Calculated properties

- Mo4Ni6AlSi (space group R-3m): r²SCAN shear modulus 142 GPa, elastic modulus (E) 358 GPa
- InHf3S6 (space group P-31m): r²SCAN shear modulus 19 GPa, elastic modulus (E) 47 GPa
- intermetallic RhGaAl (space group F-43m): r²SCAN shear modulus 30 GPa, elastic modulus (E) 83.8 GPa
- barium scandium indium oxide BaSc2In2O (space group P4/mmm): r²SCAN shear modulus 32 GPa, elastic modulus (E) 83 GPa
- sodium scandium zirconium sulfide Na3Sc8Zr3S16 (space group P6_3/mmc): r²SCAN shear modulus 41 GPa, elastic modulus (E) 102 GPa
- cerium copper manganese oxide CeCu3Mn4O12 (space group Im-3): r²SCAN shear modulus 102 GPa, elastic modulus (E) 262 GPa
- silver mercury indium sulfide AgHg2InS4 (space group Cm): r2SCAN+rVV10 shear modulus 13 GPa, elastic modulus (E) 36 GPa
- ZnMoO4 (space group P-1): r²SCAN shear modulus 28 GPa, elastic modulus (E) 73 GPa
- chromium manganese carbide Cr2MnC2 (space group Cmcm): r²SCAN shear modulus 134 GPa, elastic modulus (E) 335 GPa
- cesium nickel arsenide Cs4NiAs2 (space group R-3m): r²SCAN shear modulus 5 GPa, elastic modulus (E) 14 GPa
- cesium potassium scandium telluride CsK2Sc9Te12 (space group C2/m): r2SCAN+rVV10 shear modulus 26 GPa, elastic modulus (E) 65 GPa
- zirconium tin carbide Zr3SnC2 (space group P6_3/mmc): r²SCAN shear modulus 108 GPa, elastic modulus (E) 263 GPa
- tantalum oxide TaO (space group C2/m): r²SCAN shear modulus 126 GPa, elastic modulus (E) 320 GPa
- GeNb2Te4 (space group P2_1/c): r2SCAN+rVV10 shear modulus 26 GPa, elastic modulus (E) 64 GPa
- Ta16CuGe4C8Se8 (space group R3m): r²SCAN shear modulus 46 GPa, elastic modulus (E) 122 GPa
- FeNi2Rh (space group P4/mmm): r²SCAN shear modulus 103 GPa, elastic modulus (E) 267 GPa